Calculated properties

Compound & Functional & Remark & Result \\
\hline
melt-quenched amorphous Al$_{2}$O$_{3}$–Ta$_{2}$O$_{5}$ (51 mol% Al$_{2}$O$_{3}$, 49 mol% Ta$_{2}$O$_{5}$) & r²SCAN with HSE06's shift & a learned potential made the glass & computed Tauc bandgap E$_{g}$ 4.90 eV; optical constant n at 633 nm 1.899 \\
a-Fe$_{62}$B$_{18}$P$_{20}$ (at.%) & DFT-r2SCAN & a learned potential made the glass & mass density (ρ) 6.585 g/cm^3; average CN 11.0; average bond distance 2.429 angstrom; ΔE$_{f}$ -0.0882 eV per atom \\